Calculated properties

We ran DFT-HSE06 on NiRu3Cu8 in No. 164 (on the lattice of Co3NiCu8) and found that its lowest optical phonon at the zone centre (negative if imaginary) is 95.02 cm⁻¹.